Calculated properties

At the PBEsol on r2SCAN geometries level, substitutional Sb on the Ti site in amorphous Ti42C17N41 (arithmetic mean over sites) (remark: not checked against measurements; a learned potential made the glass; some hops differ from the host atom's; sites were chosen for an easy hop of the host's atom) shows an E_bind to an adjacent Ti vacancy (> 0 for attraction) of 0.85 eV and a vacancy-assisted diffusion activation energy measured from the Ti self-diffusion value (difference of migration barriers, less the binding to the vacancy) of -1.40 eV.
According to r2SCAN meta-GGA, substitutional Ga on the Ti site in amorphous Ti42C17N41 (arithmetic mean over sites) (remark: not checked against measurements; a learned potential made the glass; some hops differ from the host atom's; sites were chosen for an easy hop of the host's atom) has an E_bind to an adjacent Ti vacancy (> 0 for attraction) of 0.46 eV.
At the r2SCAN meta-GGA level, substitutional La on the Ti site in amorphous TiN (arithmetic mean over sites) (remark: not checked against measurements; a learned potential made the glass; some hops differ from the host atom's; sites were chosen for an easy hop of the host's atom) shows an E_bind to an adjacent Ti vacancy (> 0 for attraction) of 0.63 eV and a vacancy-assisted diffusion activation energy measured from the Ti self-diffusion value (difference of migration barriers, less the binding to the vacancy) of -1.19 eV.
According to PBEsol on r2SCAN geometries, substitutional Si on the Ti site in amorphous Ti47N33O20 (arithmetic mean over sites) (remark: not checked against measurements; a learned potential made the glass; some hops differ from the host atom's; sites were chosen for an easy hop of the host's atom) has an E_bind to an adjacent Ti vacancy (> 0 for attraction) of 0.60 eV and a vacancy-assisted diffusion activation energy measured from the Ti self-diffusion value (difference of migration barriers, less the binding to the vacancy) of -0.81 eV.
At the r2SCAN meta-GGA level, substitutional Al on the Ti site in amorphous Ti47N33O20 (arithmetic mean over sites) (remark: not checked against measurements; a learned potential made the glass; some hops differ from the host atom's; sites were chosen for an easy hop of the host's atom) shows an E_bind to an adjacent Ti vacancy (> 0 for attraction) of 0.36 eV and a vacancy-assisted diffusion activation energy measured from the Ti self-diffusion value (difference of migration barriers, less the binding to the vacancy) of -0.89 eV.
At the RPBE on r2SCAN geometries level, substitutional Ag on the Ti site in amorphous TiSi (arithmetic mean over sites) (remark: not checked against measurements; a learned potential made the glass; some hops differ from the host atom's; sites were chosen for an easy hop of the host's atom) shows an E_bind to an adjacent Ti vacancy (> 0 for attraction) of 0.09 eV.
At the PBEsol on r2SCAN geometries level, substitutional Ru on the Ti site in amorphous Ti38B25N37 (arithmetic mean over sites) (remark: not checked against measurements; a learned potential made the glass; some hops differ from the host atom's; sites were chosen for an easy hop of the host's atom) shows an E_bind to an adjacent Ti vacancy (> 0 for attraction) of -0.13 eV.
According to RPBE on r2SCAN geometries, substitutional Rh on the Ti site in amorphous TiB2 (arithmetic mean over sites) (remark: not checked against measurements; a learned potential made the glass; some hops differ from the host atom's; sites were chosen for an easy hop of the host's atom) has an E_bind to an adjacent Ti vacancy (> 0 for attraction) of 0.00 eV and a vacancy-assisted diffusion activation energy measured from the Ti self-diffusion value (difference of migration barriers, less the binding to the vacancy) of -0.42 eV.